First-principles data

compound & space group & method & electronic dielectric constant & ε$_{0}$ − ε$_{∞}$ & n & refractive index anisotropy (Δn) & reflectivity below the band gap & electronic polarizability α$_{e}$ [Å³ per formula unit] \\
\hline
Ba2GdMoO6 & C2/m & r2SCAN+U and HSE06 & 4.63 & 33.8 & 2.15 & 0.021 & 0.133 & 19.8 \\